compound; symmetry; functional; width of the hyperbolic frequency range [eV]; average imaginary part of the interband relative permittivity (800–2500 nm)
CuNbPd; I4mm; r²SCAN; 0.00; 54
AgAlCu2; Pmmn; r²SCAN; 0.00; 22
Al3MgRh; Pnma; r²SCAN; 0.00; 53
CaZn6Zr2; P6/mmm; r²SCAN; 0.00; 41
CuFe2Ga; I4/mmm; r²SCAN; 0.00; 26
Fe5Co3; Immm; r²SCAN; 0.00; 22
Al5PdRhSr; Imm2; r²SCAN; 0.00; 38
Cu4NaS4; P-3m1; r²SCAN; 0.69; 2.5
GaMg2Zn; P4/mmm; r²SCAN; 0.00; 32
ErGaNi; Pnma; r²SCAN; 0.00; 41
Sr2In5Sn4; C2/m; r²SCAN; 0.00; 56
HfTi2Rh; P4/mmm; r²SCAN; 0.00; 46
ordered Sr0.75Ca0.25Al2; R3m; r²SCAN; 0.00; 33
Co5LaP2; Immm; r²SCAN; 0.00; 44
Ir2LaTiZr; I-4m2; r²SCAN; 0.00; 28
AgCa2Ga2; P4/mbm; r²SCAN; 0.00; 44
Bi2La4PSe; P2/m; r2SCAN+rVV10; 0.00; 3.1
Ag5Al3La2; P-4m2; r²SCAN; 0.00; 39
Al5Y2Zn12; R-3m; r²SCAN; 0.00; 61
Ga2Mg8Zn; Immm; r²SCAN; 0.00; 48
Ge2Pd2Y; P4/nmm; r²SCAN; 0.00; 30
YPt2Ga2; I4/mmm; r²SCAN; 0.00; 36
RuSc2Zn3; P6_3/mmc; r²SCAN; 0.00; 36
Ga2IrLa5; Pbam; r²SCAN; 0.00; 43
Mg6Rh5Cu; Immm; r²SCAN; 0.00; 28
La3NiC4; C2/m; r²SCAN; 0.00; 31
Ba3Pd4Sn4; Immm; r²SCAN; 0.00; 35
PdRhTe; Pnma; r²SCAN; 0.00; 35
AuBaBi2Rh; P2_1/m; r2SCAN+rVV10; 0.00; 29
CuYZn; P-62m; r²SCAN; 0.00; 38
In3Pd4Zn; P4/mmm; r²SCAN; 0.00; 16
Sr2Au2Ga; C2/m; r²SCAN; 0.00; 33